[r2SCAN] orthorhombic PbSnS₂ [Amm2], biaxial ε∥ = -1%, (001) plane: electron effective mass = 0.21 mₑ
[PBEsol] tetragonal La₂Hf₂O₅Se₂ [I4/mmm], biaxial ε∥ = +1.5%, (001) plane: electron effective mass = 0.60 mₑ